First-principles data

maricite NaMnPO4
functional: r2SCAN+U shifted to the HSE06 gap
direct optical absorption onset E_onset at 1 μm⁻¹: 5.96 eV
calculated absorption edge offset above E_g: 1.00 eV
direct optical absorption onset E_onset at 10 μm⁻¹: 7.37 eV
direct absorption coefficient at 589 nm: 0.00 per μm
ideal solar cell efficiency for a 0.5 μm thick absorber with direct absorption only: 0.0 %

MgNiAs2O7 (P21/c)
functional: r2SCAN+U shifted to the HSE06 gap
direct optical absorption onset E_onset at 1 μm⁻¹: 5.05 eV
calculated absorption edge offset above E_g: 0.33 eV
direct optical absorption onset E_onset at 10 μm⁻¹: 5.65 eV
direct absorption coefficient at 589 nm: 0.00 per μm
ideal solar cell efficiency for a 0.5 μm thick absorber with direct absorption only: 0.0 %

C21H24O8S2 (P1, triclinic)
functional: r2SCAN+rVV10 shifted to the HSE06 gap
direct optical absorption onset E_onset at 1 μm⁻¹: 4.95 eV
calculated absorption edge offset above E_g: 0.16 eV
direct optical absorption onset E_onset at 10 μm⁻¹: 5.10 eV
direct absorption coefficient at 589 nm: 0.00 per μm
ideal solar cell efficiency for a 0.5 μm thick absorber with direct absorption only: 0.0 %

Li2Se2O7 (Pnma, orthorhombic)
functional: r2SCAN shifted to the HSE06 gap
direct optical absorption onset E_onset at 1 μm⁻¹: 6.00 eV
calculated absorption edge offset above E_g: 0.71 eV
direct optical absorption onset E_onset at 10 μm⁻¹: 6.37 eV
direct absorption coefficient at 589 nm: 0.00 per μm
ideal solar cell efficiency for a 0.5 μm thick absorber with direct absorption only: 0.0 %